First-principles data

Calculations on an interstitial iron atom in zinc-blende gallium(III) antimonide (F-43m, cubic) with DD-RSH-CAM yield a shortest Fe–Ga bond length, q = +2 of 2.76 Å and a shortest Fe–Ga bond length, q = +1 of 2.67 Å.